Relaxed structures from a DFT study of these cases:
- Ag in place of one Ti atom 0.2 Å below the Si/Ti-terminated Ti5Si3(0001) surface
- Ag in place of one Ti atom 1.1 Å below the Si/Ti-terminated Ti5Si3(0001) surface
- Ag in place of one Ti atom 3.8 Å below the Si/Ti-terminated Ti5Si3(0001) surface
- Ag in place of one Ti atom 5.1 Å below the Si/Ti-terminated Ti5Si3(0001) surface

They can include metastable forms, forms that only their symmetry keeps from distorting, and reference structures, such as a clean host or a free molecule. Many lattices were held, and may come from another functional. Learned potentials proposed many of the starting structures, and made any amorphous part.

A slab (1 Ag, 18 Si and 27 Ti atoms), relaxed in rev-vdW-DF2 with the first 16 atoms held:
46
Lattice="7.4436 0 0 -3.7218 6.4463 0 0 0 26.3" pbc="T T F"
Si 2.915 0 5.5
Ti 5.585 0 5.5
Ti 0.929 1.609 5.5
Si -1.458 2.524 5.5
Si 2.264 3.922 5.5
Ti -2.793 4.837 5.5
Ti 3.722 2.149 6.776
Ti 0 4.298 6.776
Ti 1.858 0 8.052
Si 4.529 0 8.052
Ti -0.929 1.609 8.052
Si 1.458 2.524 8.052
Si -2.264 3.922 8.052
Ti 2.793 4.837 8.052
Ti 3.722 2.149 9.328
Ti 0 4.298 9.328
Si 2.921 0 10.596
Ti 5.597 0 10.616
Ti 0.923 1.598 10.601
Si -1.46 2.531 10.605
Si 2.262 3.915 10.605
Ti -2.799 4.848 10.601
Ti 3.724 2.144 11.874
Ti 0.002 4.302 11.874
Ti 1.84 0 13.131
Si 1.458 2.528 13.141
Si 5.18 3.918 13.142
Si 4.505 0 13.189
Ti 6.514 1.597 13.159
Ti 2.793 4.849 13.159
Ti 3.72 2.176 14.442
Ti -0.001 4.271 14.442
Si 2.969 0 15.623
Ti 0.894 1.601 15.648
Ti 4.615 4.846 15.649
Ti 5.615 0 15.702
Si -1.484 2.57 15.742
Si 2.238 3.876 15.742
Ti 3.738 2.093 17.163
Ti 0.016 4.353 17.163
Ag 1.73 0 18.053
Ti -0.88 1.603 18.084
Ti 2.842 4.843 18.084
Si 1.49 2.586 18.23
Si 5.212 3.861 18.231
Si 4.666 0 18.306

A slab (1 Ag, 18 Si and 27 Ti atoms), relaxed in rev-vdW-DF2 with the first 16 atoms held:
46
Lattice="7.4436 0 0 -3.7218 6.4463 0 0 0 26.3" pbc="T T F"
Si 2.915 0 5.5
Ti 5.585 0 5.5
Ti 0.929 1.609 5.5
Si -1.458 2.524 5.5
Si 2.264 3.922 5.5
Ti -2.793 4.837 5.5
Ti 3.722 2.149 6.776
Ti 0 4.298 6.776
Ti 1.858 0 8.052
Si 4.529 0 8.052
Ti -0.929 1.609 8.052
Si 1.458 2.524 8.052
Si -2.264 3.922 8.052
Ti 2.793 4.837 8.052
Ti 3.722 2.149 9.328
Ti 0 4.298 9.328
Ti 5.601 0.002 10.599
Ti 0.923 1.595 10.599
Si -1.458 2.536 10.605
Si 2.254 3.916 10.605
Ti 4.642 4.85 10.599
Si -0.797 6.441 10.605
Ti 3.722 2.149 11.869
Ti 0 4.298 11.888
Ti 1.843 0.006 13.152
Ti 6.517 1.594 13.152
Si 1.45 2.534 13.152
Si -2.252 3.923 13.152
Ti 2.805 4.847 13.152
Si 0.802 6.435 13.152
Ti 3.722 2.149 14.401
Ti 0 4.298 14.49
Si 2.927 0.047 15.667
Ti 0.914 1.605 15.706
Si 5.939 2.512 15.667
Si 2.299 3.888 15.666
Ti -2.789 4.852 15.706
Ti 1.874 6.436 15.706
Ti 3.721 2.149 17.132
Ag 0 4.297 17.316
Ti 1.86 0.005 18.079
Ti 6.509 1.608 18.079
Ti 2.796 4.833 18.079
Si 4.565 0.077 18.303
Si 1.506 2.453 18.304
Si 5.094 3.915 18.303

A slab (1 Ag, 18 Si and 27 Ti atoms), relaxed in rev-vdW-DF2 with the first 16 atoms held:
46
Lattice="7.4436 0 0 -3.7218 6.4463 0 0 0 26.3" pbc="T T F"
Si 2.915 0 5.5
Ti 5.585 0 5.5
Ti 0.929 1.609 5.5
Si -1.458 2.524 5.5
Si 2.264 3.922 5.5
Ti -2.793 4.837 5.5
Ti 3.722 2.149 6.776
Ti 0 4.298 6.776
Ti 1.858 0 8.052
Si 4.529 0 8.052
Ti -0.929 1.609 8.052
Si 1.458 2.524 8.052
Si -2.264 3.922 8.052
Ti 2.793 4.837 8.052
Ti 3.722 2.149 9.328
Ti 0 4.298 9.328
Ti 5.6 0.002 10.603
Ti 0.923 1.596 10.603
Si -1.456 2.536 10.604
Si 2.254 3.918 10.603
Ti 4.642 4.849 10.602
Si -0.798 6.44 10.603
Ti 3.722 2.149 11.864
Ti 0 4.298 11.89
Ti 1.843 0.012 13.145
Ti 6.512 1.59 13.146
Ti 2.81 4.845 13.146
Si 1.444 2.544 13.156
Si -2.241 3.924 13.155
Si 0.797 6.425 13.157
Ti 3.722 2.15 14.387
Ti 0 4.297 14.572
Si 2.944 0.032 15.671
Ti 5.627 0 15.669
Ti 0.908 1.574 15.669
Si 5.944 2.534 15.673
Si 2.277 3.882 15.672
Ti -2.813 4.874 15.668
Ti 3.722 2.149 17.097
Ti -0.918 1.653 18.032
Ti 2.75 4.825 18.032
Ti -1.831 6.416 18.031
Si 4.583 0.11 18.292
Si 1.526 2.424 18.292
Si 5.058 3.914 18.291
Ag 0 4.298 18.735

A slab (1 Ag, 18 Si and 27 Ti atoms), relaxed in rev-vdW-DF2 with the first 16 atoms held:
46
Lattice="7.4436 0 0 -3.7218 6.4463 0 0 0 26.3" pbc="T T F"
Si 2.915 0 5.5
Ti 5.585 0 5.5
Ti 0.929 1.609 5.5
Si -1.458 2.524 5.5
Si 2.264 3.922 5.5
Ti -2.793 4.837 5.5
Ti 3.722 2.149 6.776
Ti 0 4.298 6.776
Ti 1.858 0 8.052
Si 4.529 0 8.052
Ti -0.929 1.609 8.052
Si 1.458 2.524 8.052
Si -2.264 3.922 8.052
Ti 2.793 4.837 8.052
Ti 3.722 2.149 9.328
Ti 0 4.298 9.328
Ti 5.602 0 10.611
Ti 0.92 1.595 10.611
Si -1.456 2.529 10.605
Si 2.26 3.921 10.605
Ti -2.801 4.852 10.611
Si -0.804 6.443 10.605
Ti 3.722 2.149 11.869
Ti 0 4.298 11.862
Si 4.532 0.025 13.149
Si 1.477 2.51 13.149
Si 5.156 3.913 13.15
Ti 1.848 0.005 13.171
Ti 6.515 1.599 13.171
Ti 2.802 4.844 13.171
Ti 3.721 2.149 14.447
Ag 0 4.299 14.531
Si 2.945 0.044 15.732
Ti 5.631 0.007 15.714
Ti 0.912 1.566 15.714
Si 5.933 2.529 15.731
Si 2.287 3.875 15.732
Ti 4.621 4.875 15.715
Ti 3.722 2.15 17.202
Ti -0.001 4.298 17.24
Ti -0.935 1.623 18.086
Ti 2.783 4.824 18.088
Ti -1.848 6.445 18.088
Si 4.571 0.002 18.321
Si 1.437 2.487 18.322
Si 5.156 3.96 18.323
